Simulation summary

Calculations on MgZn2-type ZrTc2 (0001) with r2SCAN yield a specific surface energy of 2.64 J/m^2.

Calculations on the (100) surface of Mg2HgS3 in Cmc21 with r2SCAN yield a specific surface energy of 0.43 J/m^2.